DFT results

Compound; Space group; Case; Method; Remark; Result
Ag2Ga2SeS3; C2, #5; missing sulfur atom, site 4c at 0.25 0.23 0.29; r2SCAN with HSE06 band edges; -; PL band width W(300 K) for hole capture by the -1 state 0.28 eV
BaIn2O4; P2_1/c, #14; barium on the indium site, site 4e at 0.44 0.25 0.45; HSE06; -; "(+/-) thermodynamic transition level above the valence band edge 1.09 eV; (+/-) thermodynamic transition level below the conduction band edge 1.69 eV"
rutile GeO2; P42/mnm; F on O's site next to F on O's site; r²SCAN; -; pairing energy for (F(O)-F(O))²⁺ formed from F(O)⁺ + F(O)⁺ (> 0 is attractive) -0.25 eV
tetragonal potassium tetrahydridoborate; -; dysprosium substitutional on potassium; r2SCAN with HSE06 band edges; -; "ZPL energy for hole capture by the +1 charge state 4.75 eV; lattice relaxation energy for hole capture by the +1 charge state 0.74 eV; mean phonon energy ħω for hole capture at q = +1 74 meV; Huang–Rhys factor S (lower bound, hole capture, q = +1) 10.0; classical hole capture barrier (q = +1) 5.44 eV; PL peak position for radiative hole capture by the +1 charge state 4.01 eV"
rubidium phosphinate (RbH2PO2); Pnma, #62; missing hydrogen atom; HSE06; From another starting structure this defect rearranged the whole cell, so a lower form exists, its energies are upper limits, and its levels may be wrong; "(+/0) thermodynamic transition level above the valence band edge 2.34 eV; (+/0) thermodynamic transition level below the conduction band edge 4.45 eV; (0/-) thermodynamic transition level above the valence band edge 4.35 eV; (0/-) thermodynamic transition level below the conduction band edge 2.44 eV"
molybdic anhydride (MoO3); Pna2_1, #33; chlorine substitutional on oxygen, site 4a at 0.2 0.29 0.46; HSE06; further charges may be stable; "(+/0) thermodynamic transition level above the valence band edge 2.57 eV; (+/0) thermodynamic transition level below the conduction band edge 0.51 eV"
LaPtIn (0001); P-62m, #189; Pt2In3-terminated, with La3Pt beneath; r²SCAN; -; work function φ 4.12 eV
CdZnGe2P4; I-4, #82; missing cadmium atom, in the growth that favours it most; r2SCAN with HSE06 band edges; -; "formation energy (charge +1, Fermi level at VBM) 2.05 eV; formation energy (charge -2, Fermi level at VBM) 3.44 eV"